Computed values

* Cu2Pd3Ti2 (C2/m, #12): r2SCAN meta-GGA titanium 3d occupation number per atom 2.8, centre of gravity of the occupied Ti 3d states with respect to the Fermi energy -2.35 eV, palladium 4d occupation number per atom 9.3, centre of gravity of the occupied Pd 4d states with respect to the Fermi energy -3.67 eV, copper 3d occupation number per atom 9.7, centre of gravity of the occupied Cu 3d states with respect to the Fermi energy -3.24 eV